First-principles data

Task: estimate the transition-state theory on rev-vdW-DF2//r2SCAN+rVV10 result for the ligand transfer F* + HBr → Br* + HF, which hands Br to a top Ga atom (originally bonded to 5 F) on GaF<sub>3</sub>(01-12) at its fivefold site (2.01 nm² cell) (remark: r2SCAN+rVV10 missed its lab check on barriers; a higher saddle may lie on the way; a lower path may exist; the products lie above the transition state; the saddle covers only a later part of the step).
Answer: log10 of the rate of crossing the barrier in s⁻¹ (from the gas at 1 Torr, per free site, 150 °C) 4.3, log10 of the rate of crossing the barrier in s⁻¹ (from the gas at 1 Torr, per free site, 250 °C) 3.9, log10 of the rate of crossing the barrier in s⁻¹ (from the gas at 1 Torr, per free site, 350 °C) 3.7, log10 of the rate constant of crossing the barrier in s⁻¹ (from the start of the path, 150 °C) 4.0, log10 of the rate constant of crossing the barrier in s⁻¹ (from the start of the path, 250 °C) 5.8 and log10 of the rate constant of crossing the barrier in s⁻¹ (from the start of the path, 350 °C) 7.1